## potassium rhodium antimonide (KRhSb) [P4/nmm]
DFT (r2SCAN) results
shear modulus of elasticity: 10 GPa
modulus of elasticity: 25 GPa

## K2PtC2 [P-3m1], (21-30) surface
DFT (r2SCAN) results
γ$_{surf}$: 0.38 J/m²

## gallium(III) sulfide [P6$_3$cm], substitutional P on the S site
r²SCAN, against HSE06's band edges results
depth of the donor charge transition level from the CBM: 2.25 eV
acceptor level above the VBM: 1.33 eV
ionisation energy of the defect's deepest level with respect to the closer band edge: 1.33 eV
acceptor-related emission peak energy: 1.54 eV
classical carrier capture barrier ΔE$_b$: 0.86 eV

## tetragonal Ba$_2$Cu$_3$O$_6$Y
r²SCAN+U results
calculated E$_{gap}$: 0.88 eV
observed: optical gap 1.7 eV (tetragonal, charge-transfer gap of semiconducting phase)